{"formula": "TiNbFe4", "sg": "F-43m", "case": "neutral Fe-on-Nb antisite, 24-atom cell, from the pure elements", "xc": "mBEEF", "remark": "doubtful: it includes the strain energy of another functional's geometry", "E_f [eV]": 0.23}
{"formula": "trigonal RuCu2Al6 (0001)", "sg": "P-3m1, trigonal", "case": "slab thickness = 10.2 Å", "xc": "PBEsol", "density of electronic states g(E) within roughly 0.2 eV on either side of the Fermi level [states/eV per atom]": 0.472}
{"formula": "tetragonal Ti3PdNi2 (101)", "sg": "P4/mmm, tetragonal", "case": "slab thickness = 10.8 Å", "xc": "HSE06", "vacuum work function [eV]": 4.05}
{"formula": "hexagonal VRu3 (0001)", "sg": "P6_3/mmc, hexagonal", "case": "slab thickness = 4.2 Å", "xc": "HISS", "density of electronic states g(E) within roughly 0.2 eV on either side of the Fermi level [states/eV per atom]": 0.889}
{"formula": "tetragonal Co2ZnSi (110)", "sg": "P4/mmm, tetragonal", "case": "slab thickness = 7.6 Å", "xc": "HSE06", "calculated band gap E_g [eV]": 0.00}
{"formula": "orthorhombic RbLi2F3", "sg": "Immm, orthorhombic", "xc": "HSE06", "ΔH_f [eV/atom]": -2.93}
{"formula": "Nb2MoAlC2", "sg": "P3m1", "case": "neutral Al vacancy (next to 6 Al, 3 Mo and 3 Nb), 48-atom cell", "xc": "PBEsol", "density of electronic states g(E) within roughly 0.4 eV on either side of the Fermi level [states/eV per atom]": 0.435}
{"formula": "Ti6WO12", "sg": "R-3", "case": "(10-11) surface, 11.3 Å film", "xc": "r2SCAN+D3(BJ)", "remark": "doubtful: it includes the strain energy of another functional's geometry", "surface energy per unit area [J/m²]": 1.35}
{"formula": "monoclinic Sr2ScTaO6", "sg": "C2/m, monoclinic", "case": "molybdenum-for-tantalum substitution, substituted fraction x = 1/4", "xc": "r2SCAN", "total spin moment per cell [μ_B]": 1, "largest local magnetic moment (spin contribution) [μ_B]": 0.569}
{"formula": "shandite-type Rh3In2S2", "xc": "PET-OMat-S (machine-learned potential)", "bulk modulus [GPa]": 103}
{"formula": "monoclinic zirconium oxide", "case": "magnesium-for-zirconium substitution, substituted fraction x = 1/8", "xc": "r2SCAN", "total spin moment per cell [μ_B]": 2, "largest local magnetic moment (spin contribution) [μ_B]": 0.655}
{"formula": "tetragonal Co5Ni4", "sg": "I4/mmm, tetragonal", "xc": "PBEsol", "density of electronic states g(E) within roughly 0.4 eV on either side of the Fermi level [states/eV per atom]": 1.101, "DOS spin polarization near E_F [%]": -59.44, "largest local magnetic moment (spin contribution) [μ_B]": 1.675}
{"formula": "orthorhombic copper indium disulfide (010)", "sg": "Pna2_1, orthorhombic", "case": "slab thickness = 3.9 Å", "xc": "LDA", "conduction band minimum below the vacuum level [eV]": 3.96, "expt.": "CuInS2 (chalcopyrite, I-42d): electron affinity = 4.04 eV"}
{"formula": "orthorhombic BaInP (100)", "sg": "Pnma, orthorhombic", "case": "slab thickness = 11.4 Å", "xc": "HSE06", "vacuum work function [eV]": 3.42}
{"formula": "KYGeS4", "sg": "P21", "case": "neutral K vacancy, 28-atom cell, from the pure elements", "xc": "PBEsol", "E_f [eV]": 3.86}
{"formula": "Rh3Ni", "sg": "Pmmm", "case": "(110) surface, 4.3 Å film", "xc": "LDA", "remark": "doubtful", "vacuum work function [eV]": 5.34}
{"formula": "orthorhombic Ta3W3Mo2", "sg": "Amm2, orthorhombic", "case": "niobium-for-tantalum substitution (next to 2 Mo, 2 Ta and 4 W), substituted fraction x = 1/12", "xc": "HSE06", "density of electronic states g(E) within roughly 0.4 eV on either side of the Fermi level [states/eV per atom]": 0.509}
{"formula": "triclinic MgPb3Sn2Te6", "sg": "P-1, triclinic", "case": "bismuth-for-tellurium substitution (next to 3 Pb and 3 Sn), substituted fraction x = 1/18", "xc": "GAM", "calculated largest gap near E_F [eV]": 0.400, "calculated E_LUMO − E_HOMO [eV]": 0.000}
{"formula": "YSc3Al2N6", "sg": "P2/m", "case": "neutral Y-on-Sc antisite (site 2 of 2), 24-atom cell, from the pure elements", "xc": "MS1", "remark": "doubtful: it includes the strain energy of another functional's geometry", "E_f [eV]": 0.70}
{"formula": "Sn8Si7C", "sg": "Cm", "case": "In substituting for Sn (site 2 of 8), 1 in 24", "xc": "SCAN+rVV10", "remark": "doubtful: it includes the strain energy of another functional's geometry", "substitution energy [eV]": 0.21}
{"formula": "tetragonal In2GaAl2Sb5 (100)", "sg": "I-4m2, tetragonal", "case": "slab thickness = 4.5 Å", "xc": "HSEsol", "conduction band minimum below the vacuum level [eV]": 3.79}
{"formula": "tetragonal Ta4Ru5Zn", "sg": "P4/mmm, tetragonal", "case": "neutral hydrogen in an interstitial position, 40-atom cell, chemical potentials of the pure elements", "xc": "r2SCAN", "E_f [eV]": 0.51}
{"formula": "rhombohedral YPt2Al (11-20)", "sg": "R-3m, rhombohedral", "case": "slab thickness = 4.3 Å", "xc": "r2SCAN", "calculated band gap E_g [eV]": 0.00}
{"formula": "rhombohedral Mg4AuZn3", "sg": "R-3m, rhombohedral", "xc": "r2SCAN", "density of electronic states g(E) within roughly 0.2 eV on either side of the Fermi level [states/eV per atom]": 0.282}